Pd$_3$SiZr$_2$ (R-3m, #166) / N12 / atomic volume 16.4 Å^3/atom
O$_3$Sr$_2$Zn (Immm, #71) / rigid-ion Morse (force field) / atomic volume 14.4 Å^3/atom